Calculated properties

Within GGA-PBE, the neutral Li$_{i}$ defect in hexagonal WS$_{2}$ (tungsten(IV) sulfide) (space group P6$_{3}$/mmc, #194) (24-atom cell, W-rich) (remark: doubtful: it includes the strain energy of another functional's geometry) is found to have an E$_{form}$ of 0.01 eV.
Within GGA-PBE, the neutral V$_{In}$ defect (next to 4 As) in tetragonal In$_{3}$GaAs$_{2}$Sb$_{2}$ (space group P$\bar{4}$m2, #115) (32-atom cell, from the pure elements) is found to have an E$_{form}$ of 2.81 eV.
Within r²SCAN, a neutral Pb vacancy (site 2 of 2) in Pb2SnTiO6 (space group R3m) (30-atom cell, from the pure elements) (remark: doubtful: it includes the strain energy of another functional's geometry) is found to have an E$_{form}$ of 5.59 eV.
Within r²SCAN, the neutral V$_{C}$ defect (site 3 of 3) in rhombohedral ZrTa$_{4}$C$_{5}$ (space group R$\bar{3}$m, #166) (40-atom cell, from the pure elements) is found to have an E$_{form}$ of 0.71 eV.
The neutral V$_{Mg}$ defect in magnesium metagermanate ilmenite (40-atom cell, from the pure elements) was studied in PW91 (remark: doubtful: it includes the strain energy of another functional's geometry), where its E$_{form}$ equals 8.91 eV.
The neutral W$_{Ge}$ defect (next to 5 Ge, 3 Mo and 2 W) in monoclinic WMo$_{2}$Ge$_{6}$ (space group C2/m, #12) (27-atom cell, from the pure elements) was studied in GGA-PBEsol, where its E$_{form}$ equals 2.45 eV.
A neutral Al-on-Y antisite in YAlO3 (space group Imma) (40-atom cell, from the pure elements) was studied in optB88-vdW (remark: doubtful: it includes the strain energy of another functional's geometry), where its E$_{form}$ equals 3.58 eV.
Within DFT-LDA, a neutral Sn vacancy in ZrSnSe4 (space group P-3m1) (24-atom cell, from the pure elements) (remark: doubtful: it includes the strain energy of another functional's geometry) is found to have an E$_{form}$ of 3.18 eV.
The neutral V$_{C}$ defect (site 3 of 3) in trigonal SnSi$_{5}$C$_{6}$ (space group P31m, #157) (36-atom cell, from the pure elements) was studied in r²SCAN, where its E$_{form}$ equals 3.92 eV.
The neutral V$_{Sb}$ defect in trigonal InGa$_{2}$SbAs$_{2}$ (space group P3m1, #156) (24-atom cell, from the pure elements) was studied in MACE-MPA-0 (machine-learned potential), where its E$_{form}$ equals 2.16 eV.
Within PET-OMat-S+D3(BJ) (machine-learned potential), the neutral V$_{Sb}$ defect in cubic Y$_{4}$Bi$_{3}$Sb (space group Pm$\bar{3}$m, #221) (32-atom cell, from the pure elements) is found to have an E$_{form}$ of 3.54 eV.
Within PBE+D3(BJ), the neutral P$_{As}$ defect in monoclinic In$_{3}$AlP$_{3}$As (space group Pm, #6) (32-atom cell, from the pure elements) (remark: doubtful: it includes the strain energy of another functional's geometry) is found to have an E$_{form}$ of -0.03 eV.
The neutral v$_{Ti}$ defect (site 1 of 3) in orthorhombic Ti$_{5}$V$_{3}$Si$_{8}$ (space group Cmmm, #65) (32-atom cell, from the pure elements) was studied in GGA-PBEsol, where its E$_{form}$ equals 1.69 eV.
Within r²SCAN, the neutral C$_{i}$ defect in hexagonal ZrN (zirconium(III) nitride) (space group P6$_{3}$/mmc, #194) (36-atom cell, N-rich) is found to have an E$_{form}$ of 4.43 eV.
The neutral V$_{Hf}$ defect (site 1 of 2) in tetragonal ordered Hf$_{0.75}$Zr$_{0.25}$O$_{2}$ (space group P$\bar{4}$m2, #115) (48-atom cell, from the pure elements) was studied in r²SCAN (remark: doubtful: it includes the strain energy of another functional's geometry), where its E$_{form}$ equals 17.19 eV.
Within r²SCAN, the neutral Mn$_{Ga}$ defect in cubic MnGa$_{4}$ (space group Im$\bar{3}$m, #229) (30-atom cell, Ga-rich) (remark: doubtful: it includes the strain energy of another functional's geometry) is found to have an E$_{form}$ of 2.00 eV.
Within GGA-PBEsol, the neutral V$_{P}$ defect (site 2 of 4) in triclinic ordered Ga$_{0.25}$Al$_{0.75}$P (space group P1, #1) (32-atom cell, from the pure elements) (remark: doubtful: it relaxed to a cell whose proportions differ from the given one's by over 8%) is found to have an E$_{form}$ of 3.97 eV.
The neutral Ti$_{Si}$ defect (site 1 of 2) in trigonal TiSiC$_{2}$ (space group P3m1, #156) (32-atom cell, from the pure elements) was studied in GGA-PBE, where its E$_{form}$ equals 0.38 eV.
The neutral Sb$_{Al}$ defect (next to 3 As and 1 Sb) in monoclinic Al$_{5}$PAs$_{2}$Sb$_{2}$ (space group Cm, #8) (30-atom cell, from the pure elements) was studied in r²SCAN (remark: doubtful: it includes the strain energy of another functional's geometry), where its E$_{form}$ equals 2.49 eV.
Within DFT-LDA, the neutral Li$_{i}$ defect in orthorhombic Al$_{2}$Ga$_{2}$PSb$_{3}$ (space group Amm2, #38) (32-atom cell, from the pure elements) (remark: doubtful: it includes the strain energy of another functional's geometry) is found to have an E$_{form}$ of -0.27 eV.
Within GGA-PBE, the neutral Se$_{Pb}$ defect (site 2 of 6) in monoclinic Pb$_{6}$SSe$_{3}$Te$_{2}$ (space group Pm, #6) (24-atom cell, from the pure elements) (remark: doubtful: it includes the strain energy of another functional's geometry) is found to have an E$_{form}$ of 2.18 eV.
Within DFT-LDA, the neutral V$_{P}$ defect (site 1 of 2) in trigonal Ga$_{2}$NP (space group P3m1, #156) (32-atom cell, from the pure elements) (remark: doubtful: it includes the strain energy of another functional's geometry) is found to have an E$_{form}$ of 1.60 eV.
A neutral Sn vacancy in antiperovskite Ca3SnO (space group Pm-3m) (35-atom cell, from the pure elements) was studied in r2SCAN+rVV10, where its E$_{form}$ equals 4.74 eV.
Within PET-OMat-S (machine-learned potential), a neutral N vacancy in willemite-II Si3N4 (space group I-43d) (28-atom cell, N-rich) is found to have an E$_{form}$ of 4.54 eV.
The neutral V$_{Se}$ defect (site 1 of 3) in monoclinic Sn$_{2}$PtS$_{3}$Se$_{3}$ (space group Cm, #8) (36-atom cell, from the pure elements) was studied in GGA-PBEsol (remark: doubtful: it includes the strain energy of another functional's geometry), where its E$_{form}$ equals 1.64 eV.
A neutral Hf vacancy (next to 3 C and 3 N) in Hf4Zr2C3N3 (space group Cm) (24-atom cell, from the pure elements) was studied in r²SCAN, where its E$_{form}$ equals 5.47 eV.
In the lab, Zr (β (bcc), Im-3m) shows a vacancy formation energy of 1.75 eV. Within GGA-PBEsol, a neutral Zr vacancy in α-Zr (space group P63/mmc) (36-atom cell, from the pure elements) is found to have an E$_{form}$ of 2.14 eV.
The neutral S$_{Se}$ defect in monoclinic Hf$_{2}$ZrS$_{4}$Se$_{2}$ (space group C2/m, #12) (27-atom cell, from the pure elements) was studied in PBE+D3(BJ), where its E$_{form}$ equals -0.53 eV.
A neutral Cd interstitial in Cd2I3Cl (space group R-3m) (24-atom cell, from the pure elements) was studied in revTPSS (remark: doubtful: it includes the strain energy of another functional's geometry), where its E$_{form}$ equals 1.77 eV.
Within SevenNet-0 (machine-learned potential), the neutral V$_{As}$ defect (next to 2 Al and 2 Ga) in orthorhombic ordered Ga$_{0.75}$Al$_{0.25}$As (space group Amm2, #38) (32-atom cell, from the pure elements) is found to have an E$_{form}$ of 3.01 eV.
Within GGA-PBE, the neutral Se$_{S}$ defect in trigonal ordered HgS$_{0.5}$Se$_{0.5}$ (space group P3m1, #156) (36-atom cell, from the pure elements) is found to have an E$_{form}$ of -0.17 eV.
The neutral V$_{Be}$ defect in B20 AuBe (32-atom cell, Be-rich) was studied in PET-MAD-S 1.6 (machine-learned potential), where its E$_{form}$ equals 0.77 eV.